First-principles data

formula, symmetry, system, method, net spin moment of the cell [μB], largest spin moment on one atom [μB]
zinc hexafluorostannate, R-3, "indium at the tin position, 1 in 4", optB88-vdW, 0.993, 0.109